First-principles data

Zn2SeTe in R3m was studied in DFT-r2SCAN, where its volume equals 25.6 Å³/atom.
Within PET-OMat-S (machine-learned potential), PbCoMn in P6₃/mmc, #194 (remark: without LO-TO splitting) is found to have a highest zone-center phonon of 211 cm-1.
Within rev-vdW-DF2, Pt₃MoSSe₄Te₃ in Pm, #6 is found to have a mean distance from Mo to its 6 nearest neighbours of 2.556 Å and a mean distance from Pt to its 6 nearest neighbours of 2.652 Å.
the (001) B20 cobalt monosilicide surface (film thickness 6.6 Å) was studied in DFT-PBEsol, where its surface energy equals 2.23 J/m2.